First-principles data

## K2NaV3F12 (R-3m)
PBE+U results
largest spin moment on one atom: 1.900 μB

## LuAuSn (P63mc, #186), at 4.5 GPa
PBEsol results
change in volume: -4.435 %

## PtMoS4 (P-6m2, #187)
LDA results
remark: doubtful: it includes the strain energy of another functional's geometry
formation energy: -0.5 eV/atom

## InGa2P3 (I-4m2, #119)
PET-OMat-S (machine-learned potential) results
volume: 23 Å³/atom